DFT results

According to DFT (r2SCAN), the Li(O$_{2}$)$_{4}$(02$\bar{2}$1) surface [R$\bar{3}$m, rhombohedral] (Li-terminated, with 4 O beneath and, on the other side, terminated by 4 O, with 4 O beneath) has a mean surface energy of 0.26 J/m² and a mean tensile surface stress averaged over directions of -0.1 N/m.
According to DD-RSH-CAM, a germanium-on-silicon substitution in α-Si$_{3}$N$_{4}$ (6c position, (x, y, z) = (0.08, 0.51, 0)) has a transition level above valence band (0/-2) of 5.88 eV and a transition level below conduction band (0/-2) of 1.42 eV.